## gas-phase insertion reaction of SiHCl with Si(CH3)4 giving CH3SiHClSi(CH3)2CH3
ωB97X-D3(BJ) results
length of the reacting Si–C bond in the first reactant: 1.88 Å
Mayer bond order of the first reactant's reacting silicon–carbon bond: 1.12
Hirshfeld charge q_Si in reactant 1: 0.39 e